Simulation summary

gaseous Ir(SiHCl2)(CO)4 by ωB97X-D3(BJ) → dipole moment μ 3.22 D
gaseous In(NH2)F2 by ωB97X-D3(BJ) → dipole moment μ 3.79 D
gaseous Zn(C2H5)(OH) by ωB97X-D3(BJ) → dipole moment μ 1.87 D
gaseous Rh(C2H5)(EtCp)I(CO) by ωB97X-D3(BJ) → dipole moment μ 5.19 D
gaseous Lu(C13H32N3Si2)(hmds)2 (C13H32N3Si2 has SMILES CC(C)N=C([N-]C(C)C)N([Si](C)(C)C)[Si](C)(C)C), from the crystal with space group P21/c, 4 formula units per primitive cell, hypothetical packing copied from the Ce analogue by rev-vdW-DF2 → dipole moment μ 4.20 D, d_avg(Lu–N) 2.220 Å
gaseous MoO2(CH3CH(CH3)O)(acac), acac: acetylacetonate by ωB97X-D3(BJ) → dipole moment μ 6.57 D
gaseous Ru(CH3)3Cl by ωB97X-D3(BJ) → dipole moment μ 3.13 D
gaseous Mg(C12H27N2Si)2 (C12H27N2Si has SMILES CC(C)(C)[N-][Si](C)(C)CN1CCCCC1), from the crystal with space group P21/c, 4 formula units per primitive cell by rev-vdW-DF2 → dipole moment μ 3.67 D, d_avg(Mg–N) 2.145 Å